amorphous InGaZnO4 of low density (4.75 g/cm³), O atom (bonded to 1 In, 1 Ga and 1 Zn; 2.88 Å from the defect) at interstitial H (charge -1; as H on metal; nearest metals Zn at 1.6 Å, In at 2.5 Å, Zn at 2.7 Å, Zn at 3.0 Å and In at 3.1 Å); r²SCAN (remark: not checked against measurements; a learned potential made the glass; usually not the lowest form at this charge; includes a lasting rearrangement of the glass; without the cell's charged background, about 0.2 eV higher per unit of positive charge; with the core hole its sign may differ); initial-state O 1s binding-energy shift (relative to its element's mean in the defect-free film): -0.05 eV; initial-state O 1s binding-energy shift (relative to the same atom without the defect): -0.09 eV